Simulation summary

At the GGA-PBEsol level, the (100) surface of SrRuPF [P4/nmm] (6.0 Å film) shows a work function of 3.65 eV.